Task: estimate the HSE06 hybrid DFT result for the (100) facet of Sr3V2O8 (space group #5) (13.1 Å thick).
Answer: theoretical band gap 4.71 eV
In the lab, bulk Sr3V2O8 (rhombohedral, R-3m) shows an optical gap of 3.85 eV (fundamental absorption boundary, optical absorption).